- anatase cell of 16 TiO$_{2}$ units in which lanthanum replaces 1 of the titanium atoms and chlorine replaces 1 of the oxygen atoms, most stable arrangement identified, cell fully relaxed at 0 GPa: HSE06 on r2SCAN+rVV10 geometries (remark: the same calculation in r2SCAN+rVV10 missed its lab check; the rutile cell can't hold a distortion that may lower it; these methods wrongly put other TiO2 phases below rutile) relative phase energy E − E(rutile) -55.3 meV per formula unit
- gas-phase dissociation Pt(CO)2(py) → Pt(CO)(py) + CO, py: pyridine: B2GP-PLYP-D3(BJ)//ωB97X-D3(BJ) (remark: not checked against measurements) bond dissociation energy D_0 0.64 eV
- the gas-phase ligand exchange WOF4 + SiCl(CH3)3 → WOClF3 + SiF(CH3)3: CCSD(T)//ωB97X-D3(BJ) (remark: not checked against measurements) ΔH$_{r}$(T = 298 K) -17.8 kJ/mol
- O vacancy next to 2 substitutional N on 2 neighboring O sites, near the interface of amorphous SiO$_{2}$ on amorphous InGaZnO$_{4}$, z = 0.3 Å into amorphous SiO$_{2}$, with z = 0 at interface 1: hybrid DFT (HSE06) (remark: one site in one model; a nearby site is lower; a lower state of another sort isn't counted; involves a charge at which two N have bonded as N2 or its anion; the defect moves or rebonds away from this site; includes a wider rearrangement of the stack; an unsure charge correction; not checked against measurements) ΔE$_{pass}$ vs. gas-phase N$_{2}$ and O$_{2}$ molecules, negative if exothermic, E$_{F}$ at the mid-gap of a-InGaZnO$_{4}$ 5.54 eV
- sapphire (aluminum(III) oxide), carbon-silicon pair (C$_{\mathrm{O}}$–Si$_{\mathrm{Al}}$), +1 charge state, S = 1, near-C1 symmetry: hybrid DFT (HSE06) (remark: such values missed their lab check; not corrected for spin contamination) electron spin dipole-dipole part of the fine-structure parameter D 21472 MHz, magnitude of the zero-field splitting parameter E (spin-spin contribution only) 170 MHz
- additional N atom in a-Ta$_{50}$C$_{25}$N$_{25}$, single periodic cell, energetically preferred site, surrounded by Ta at 2.10, 2.14, 2.15, 2.19, 2.25 Å: DFT (r2SCAN) (remark: a learned potential made the glass) N vib. freq. (lowest of 3, fixed host) 467 cm^-1, second-highest of the three vibrational frequencies of N in the frozen host 588 cm^-1, wavenumber of the highest of three localised nitrogen modes in a rigid host 645 cm^-1
- gaseous PClBr2, name: dibromochlorophosphine: binary-encounter-Bethe (BEB) theory on Hartree-Fock orbitals with an ωB97M-V threshold (remark: this method missed its lab check) peak electron-impact TICS 13.7 Å²
- reaction Ni(dmap)2* → Ni(CH3N(CH3)CH2C(CH3)O)(dmap)* + H* on Al/Ni-terminated NiAl(110) precovered with 1.8 dmap per nm², 1.64 nm² cell, dmap: 1-dimethylamino-2-propoxide: optB88-vdW//rev-vdW-DF2 (remark: the same calculation in rev-vdW-DF2 missed its lab check on clean surfaces' barriers; the barrier may be too high, as the path starts above the reactants' lowest state; the layer rearranges into a higher form than its reference, and a lower one may exist; the search may have missed a lower arrangement of the layer; it binds differently on the clean surface) change in transition-state energy from the clean surface, with both energies relative to the gas 1.41 eV
- HCl-modified (0.7 nm⁻²) reconstructed a-SiO$_{2}$ surface with OH, recoil ejection of HCl from the surface, kick to the intact HCl along the outward normal, no covalent anchoring, Cl sitting 0.22 Å lower than the highest atom, cell area 1.45 nm², 0 K: PBEsol on r2SCAN geometries (remark: not checked against measurements; a learned potential made the glass) rigid separation energy of neutral HCl from the surface (no atoms relaxed) 0.54 eV
- Si(111), with one H on each top Si atom, then modified (added H: 10.4 per nm²), recoil ejection of H from the surface, kick along the outward normal to the H atom, which has 1 H-Si bond to the surface and is outermost, 1.15 nm² cell at 0 K: DFT (r2SCAN) (remark: Bader's method divides the host's own bonds unreliably) avg. Bader charge (bonded Si neighbors, pre-kick) 1.36 e
- carbon (C) (space group Fd$\bar{3}$m), oxygen interstitial at the 90° Shockley partial, Burgers vector 1/6⟨112⟩, line along ⟨110⟩, glide plane (111), core structure: glide set, with the double-period reconstruction, one defect per 10.1 Å of line: DFT (r2SCAN) (remark: this method missed its lab check in Si) segregation energy to the dislocation for charge state 0, sign chosen so that positive means attraction 5.88 eV
- Si$_{3}$H$_{8}$* → SiH$_{3}$SiH$_{2}$SiH$_{2}$* + H* on NiSi(111) (Ni/Si-terminated) with 1.9 nm⁻² of preadsorbed N,N'-dimethylacetamidinate, 1.54 nm² cell, Me-amd: N,N'-dimethylacetamidinate: r2SCAN+rVV10//rev-vdW-DF2 (remark: the same calculation in rev-vdW-DF2 missed its lab check on clean surfaces' barriers; the layer rearranges into a higher form than its reference, and a lower one may exist; an adsorbed state may be short-lived; it may split as it lands; the search may have missed a lower arrangement of the layer; the saddle is mainly another motion than the bond's breaking; a reactant or product has no intact minimum) forward barrier E$_{a}$,fwd, referenced to the adsorbed reactant 0.27 eV